Computed values

| Formula | Symmetry | Functional | Result |
|---|---|---|---|
| Rb2In2(Te4O10)(TeO3)2 | P-1 | r2SCAN | Vzz at the Rb nucleus 3.52 ×10²¹ V/m²; ηQ(Rb) 0.96; abs(CQ) for Rb 11.4 MHz; highest NQR transition frequency for Rb 6.50 MHz |
| Na8CmSi6O18 | R-3m | r2SCAN | volume per atom 13 Å^3/atom |
| PrMg3 | Fm-3m | r2SCAN | optical absorption per unit volume of a small spherical particle in water between 400 and 700 nm 18 μm²/μm³; optical absorption per unit volume of a small spherical particle in water between 700 and 1350 nm 5.1 μm²/μm³ |
| hafnium zirconium nitride (Hf3Zr6N) | Cmc2_1 | r2SCAN | ΔHf -0.4 eV/atom |
| intermetallic InGa2 | I4/mmm | r2SCAN | CIELAB lightness 97; color coordinate a* 0.00; CIELAB b* 0.00; C*ab 0.00 |
| PdPtCu2 | P4/mmm | r2SCAN | ΔHf -0.1 eV/atom |
| intermetallic VPd8In2 | C2/m | r2SCAN | resistivity–mean free path product along the worst axis 24.4 ×10⁻¹⁶ Ω m² |
| gallium bismuth arsenide (Ga4BiAs3) | P-43m | r²SCAN+rVV10 | Vzz at the Ga nucleus -0.38 ×10²¹ V/m²; ηQ(Ga) 0.00; abs(CQ) for Ga 1.57 MHz; highest NQR transition frequency for Ga 0.787 MHz; Vzz at the Bi nucleus 0.00 ×10²¹ V/m²; Vzz at the As nucleus 3.30 ×10²¹ V/m² |
| B27 HfB | - | r2SCAN | Vzz at the Hf nucleus 13.1 ×10²¹ V/m²; ηQ(Hf) 0.77; abs(CQ) for Hf 1068 MHz; highest NQR transition frequency for Hf 214 MHz; Vzz at the B nucleus -0.40 ×10²¹ V/m²; ηQ(B) 0.07 |
| RuOF | P4_12_12 | r2SCAN | optical absorption per unit volume of a small spherical particle in water between 400 and 700 nm 23 μm²/μm³; optical absorption per unit volume of a small spherical particle in water between 700 and 1350 nm 11 μm²/μm³ |
| D022 VPd3 | - | r2SCAN | CIELAB lightness 82; color coordinate a* 1; CIELAB b* -3; C*ab 3 |
| MgHf | R-3m | r2SCAN | wavelength at the reflectance minimum 650 nm; reflectance at the dip minimum 57 % |